The reaction Mo(CO)6 → Mo(CO)5* + CO at a full inhibitor layer of 2,2,6,6-tetramethyl-3,5-heptanedione (enol) (bound by Hthd + OH* → C11H19O2* + H2O; 1.8 per nm²) on non-crystalline Al2O3 with 7.2 surface OH groups per square nanometer (cell footprint 1.11 nm², gas pressure set to 10 Pa) was studied in transition-state theory on HSE06-D3(BJ)//r²SCAN+rVV10 (remark: not checked against measurements; a structure isn't fully relaxed; from a constrained structure, not a true saddle; one patch of a glass that a learned potential made; the final products' energy is unknown; the slab has a lower form; with estimated vibrations), where its log10 of the net rate per site in s⁻¹, ignoring competing reactions (150 °C) equals -57.0, its log10 of the net rate per site in s⁻¹, ignoring competing reactions (250 °C) equals -46.2 and its log10 of the net rate per site in s⁻¹, ignoring competing reactions (350 °C) equals -38.8.